Calculated properties

trigonal Y2In3Ga3N8 (space group P3m1) | PBEsol | atomic volume: 14.5 Å3/atom
RhCu3 (space group Pmmm) | PBEsol+DMFT | calculated bandgap energy: 0.00 eV